First-principles data

Compound, System, Theory, Remark, Result
CH3CH2O adsorbed on Mo(110) precovered with 1.1 PhMe per nm², 1.75 nm² cell, optB88-vdW//rev-vdW-DF2, the same calculation in rev-vdW-DF2 missed its lab check on clean surfaces, "formation energy relative to CH4(g), H2O(g) and H2(g) -0.21 eV"
SiH2I adsorbed on the Si-terminated HfSi(210) surface (b < c < a), -, optB88-vdW//rev-vdW-DF2, "the same calculation in rev-vdW-DF2 missed its lab check; some starts fell apart, so it may be short-lived", "formation energy relative to SiH4(g), HI(g) and H2(g) -2.30 eV"
Hf(NH2)Cp2Cl adsorbed on Hf/N-terminated HfN(100), -, RPBE//rev-vdW-DF2, the same calculation in rev-vdW-DF2 missed its lab check, "E_form (ref. Hf(s), CH4(g), HCl(g), NH3(g), H2(g)) 8.99 eV"
CH2CCH adsorbed on the Ir (100) facet, -, optB88-vdW//rev-vdW-DF2, the same calculation in rev-vdW-DF2 missed its lab check, E_form using CH4 gas and H2 gas as references 1.72 eV
AlH(CH3) adsorbed on the mixed aluminum/rhodium-terminated (110) face of RhAl already covered with 7.9 CH3 species per square nanometer, 1.01 nm² cell, r2SCAN+rVV10//rev-vdW-DF2, "the same calculation in rev-vdW-DF2 missed its lab check on clean surfaces; the surface itself rearranges; the layer rearranges into a higher form than its reference, and a lower one may exist", "E_form (ref. Al(s), CH4(g)) -0.32 eV"
CH3CH2O adsorbed on Ru(0001) precovered with 1.3 cod per nm², "1.59 nm² cell, cod: 1,5-cyclooctadiene", rev-vdW-DF2, this method missed its lab check on clean surfaces, "formation energy relative to CH4(g), H2O(g) and H2(g) 0.88 eV"
SiH3SiH2 adsorbed on the mixed nickel/silicon-terminated (111) face of NiSi already covered with 8.6 CO species per square nanometer, 1.16 nm² cell, optB88-vdW//rev-vdW-DF2, "the same calculation in rev-vdW-DF2 missed its lab check on clean surfaces; the surface itself rearranges; the layer rearranges into a higher form than its reference, and a lower one may exist", E_form using SiH4 gas and H2 gas as references 0.15 eV; coverage-induced change in adsorption energy from the clean surface (positive if weaker) 1.16 eV
H interstitial near the interface of a-SiO2 and the (-201) face of β-phase Ga2O3, "1.6 Å into the amorphous SiO2 from interface 2, bonded to 1 O at charge +1, bonded to 1 Ga at charge -1, Fermi level at the VBM of β-Ga2O3, against H2 molecules", DFT-HSE06, one site in one model; not checked against measurements, "ΔEf, charge state -1 4.00 eV"
Al(C2H5)I adsorbate on Al/Cu-terminated θ-phase CuAl2(101), -, RPBE//rev-vdW-DF2, the same calculation in rev-vdW-DF2 missed its lab check, "E_f (vs. Al(s), CH4(g), HI(g), H2(g)) 0.16 eV"
interstitial oxygen near the interfaces of a HfO2/SiO2 bilayer dielectric on Si(110), "0.9 Å into the amorphous SiO2 from interface 3, the second interface of SiO2 with HfO2, bonded to 1 Hf + 1 O + 1 Si at charge 0, bonded to 1 Hf + 1 Si at charge -2, Fermi level at the VBM of Si, against O2 molecules", HISS, one site in one model; includes a wider rearrangement of the stack; not converged with the cell's size; not checked against measurements, "ΔEf, charge state -2 1.63 eV"
interstitial H near the interface of HfO2 on Ge(001), "0.5 Å into the Ge from interface 2, the lower (001) face of Ge against HfO2, bonded to 1 O at charge +1, bonded to 1 O at charge -1, Fermi level at the VBM of Ge, against H2 molecules", DFT-HSE06, one site in one model; its depth differs with its charge; not checked against measurements, "ΔEf, charge state +1 -1.43 eV"
Al(CH3CH(CH2)CH3)3Cl adsorbed on Al/Ru-terminated RuAl(110), -, r2SCAN+rVV10//rev-vdW-DF2, the same calculation in rev-vdW-DF2 missed its lab check; the slab's lower magnetic state isn't used, "E_f (vs. Al(s), CH4(g), HCl(g), H2(g)) 5.25 eV"
SiH3 adsorbed on Si-terminated tetragonal WSi2(112) precovered with 14.5 O per nm², 1.24 nm² cell, optB88-vdW//rev-vdW-DF2, the same calculation in rev-vdW-DF2 missed its lab check on clean surfaces; the surface itself rearranges; the layer has a lower arrangement that the search missed; may include a further rebuilding of the surface, E_form using SiH4 gas and H2 gas as references 0.07 eV
substitutional Zn on an Al site near the amorphous Al2O3/amorphous InGa3Zn2O8 interface, "2.0 Å into the amorphous Al2O3 from interface 2, at a site bonded to 4 O, Fermi level at the VBM of amorphous InGa3Zn2O8, against hcp Zn and fcc Al", DFT-r2SCAN, one site in one model; not converged with the cell's size; not checked against measurements, "ΔEf, charge state +1 5.01 eV"
surface-bound Ni(PF3)3 on aluminum-terminated Ni2Al3(10-11), -, r2SCAN+rVV10//rev-vdW-DF2, "the same calculation in rev-vdW-DF2 missed its lab check; some starts fell apart, so it may be short-lived", "E_f (vs. Ni(s), HF(g), PH3(g), H2(g)) -7.79 eV"
SiH3SiH2(ads) on Si-terminated t-MoSi2(112) (I precoverage = 5.6 nm⁻²), 1.24 nm² cell, optB88-vdW//rev-vdW-DF2, "the same calculation in rev-vdW-DF2 missed its lab check on clean surfaces; the surface itself rearranges; the layer rearranges into a higher form than its reference, and a lower one may exist; the search may have missed a lower arrangement of the layer", E_form using SiH4 gas and H2 gas as references -0.06 eV; coverage-induced change in adsorption energy from the clean surface (positive if weaker) 0.87 eV
AlH(CH3) adsorbed on Al-terminated Al3Ti(110) precovered with 10.0 Cl per nm², 1.4 nm² cell, RPBE//rev-vdW-DF2, the same calculation in rev-vdW-DF2 missed its lab check on clean surfaces; the surface itself rearranges; the layer rearranges into a lower form than its reference; an adsorbed state may be short-lived; may include a further rebuilding of the surface, "E_form (ref. Al(s), CH4(g)) 0.54 eV"
surface-bound Al(CH3)3Cl on aluminum-terminated NiAl(100), -, RPBE//rev-vdW-DF2, "the same calculation in rev-vdW-DF2 missed its lab check; a bond is so stretched that an adsorbate may be little more than its pieces; some starts fell apart, so it may be short-lived", "E_f (vs. Al(s), CH4(g), HCl(g), H2(g)) 0.26 eV"
a Ga vacancy near the interface of Al2SiO5 on GaN(0001), "3.5 Å into the GaN from interface 1, the Ga face, (0001), of GaN against Al2SiO5, at a site bonded to 4 N, Fermi level at the VBM of GaN, against α-Ga", DFT-r2SCAN, one site in one model; not checked against measurements, "ΔEf, charge state 0 7.47 eV; ΔEf, charge state -1 8.51 eV; ΔEf, charge state -2 9.92 eV; ΔEf, charge state -3 11.84 eV"
near-interface V_O in a Hf0.5Zr0.5O2/SiO2/Si(001) heterostructure, "3.6 Å into the amorphous Hf0.5Zr0.5O2 from interface 2, the first interface of SiO2 with Hf0.5Zr0.5O2, at a site bonded to 1 Hf + 3 Zr, Fermi level at the VBM of Si, against O2 molecules", DFT-r2SCAN, one site in one model; a nearby site is lower; a lower state of another sort isn't counted; not checked against measurements, "ΔEf, charge state +1 4.97 eV"
interstitial H near the Al2O3/In0.5Ga0.5As(110) interface, "0.1 Å into the amorphous Al2O3 from interface 2, the lower (110) face of In0.5Ga0.5As against Al2O3, bonded to 1 As at charge +1, bonded to 1 As at charge -1, Fermi level at the VBM of In0.5Ga0.5As, against H2 molecules", DFT-HSE06, one site in one model; not converged with the cell's size; not checked against measurements, "ΔEf, charge state -1 0.32 eV"
SiH2CH3 on Si-terminated C54 TiSi2(111) with a preadsorbed iodine density of 5.9 × 10¹⁴ atoms/cm², 1.36 nm² cell, optB88-vdW//rev-vdW-DF2, the same calculation in rev-vdW-DF2 missed its lab check on clean surfaces; the surface itself rearranges; the layer has a lower arrangement that the search missed, "formation energy relative to CH4(g), SiH4(g) and H2(g) 0.02 eV; coverage-induced change in adsorption energy from the clean surface (positive if weaker) 0.27 eV"
substitutional Zn on an Hf site near the amorphous HfO2/amorphous InGa3Zn2O8 interface, "0.1 Å into the amorphous InGa3Zn2O8 from interface 1, at a site bonded to 6 O, Fermi level at the VBM of amorphous InGa3Zn2O8, against hcp Zn and hcp Hf", HISS, one site in one model; includes a wider rearrangement of the stack; not converged with the cell's size; a hybrid's energy for a metal is a doubtful reference; not checked against measurements, "ΔEf, charge state +2 5.85 eV; ΔEf, charge state +1 6.55 eV; ΔEf, charge state 0 8.86 eV; ΔEf, charge state -1 11.05 eV"
"O_i in a melt-quenched a-InGaZnO4 model, dT/dt = -270 K/ps during the quench", "at a site where it rests at charge 0 as a peroxide ion, with O bonded to Ga at 1.84 Å, Zn at 2.01 Å, and O bonded to In at 2.13 Å, Fermi level at the conduction band minimum, against ½O2", DFT-r2SCAN, "a learned potential made the glass; not checked against measurements, and a related check on crystals missed; one site in one model", ΔEf (charge -2) -0.97 eV